Simulation summary

## amorphous ZnO–SnO2–Ga2O3 (55.5 mol% ZnO, 39.8 mol% SnO2, 4.7 mol% Ga2O3)
r2SCAN+rVV10 results
remark: a learned potential made the glass; this method failed its lab check; its conductivities tend to be low
Allen-Feldman thermal conductivity (100 K): 0.459 W/(m K)
Allen-Feldman thermal conductivity (150 K): 0.602 W/(m K)
Allen-Feldman thermal conductivity (200 K): 0.699 W/(m K)
Allen-Feldman thermal conductivity (250 K): 0.766 W/(m K)
Allen-Feldman thermal conductivity (400 K): 0.869 W/(m K)
Allen-Feldman thermal conductivity (500 K): 0.900 W/(m K)

## amorphous SnO2–Ga2O3–ZnO (75 mol% SnO2, 19 mol% Ga2O3, 6 mol% ZnO)
r2SCAN+rVV10 results
remark: a learned potential made the glass; this method failed its lab check; its conductivities tend to be low
Allen-Feldman thermal conductivity at 300 K: 0.848 W/(m K)
thermal diffusivity at 300 K: 0.334 mm²/s

## amorphous Si73H18O9 at 2.255 g/cm³
DFT (r2SCAN) results
remark: a learned potential made the glass
static dielectric constant: 13.371

## amorphous Si72N28 at 2.661 g/cm³
r2SCAN+rVV10 results
remark: a learned potential made the glass
Young's modulus: 157.582 GPa
mean coordination: 3.723
mean bond length: 2.078 Å
formation energy: -0.320 eV/atom
pressure: 1.634 GPa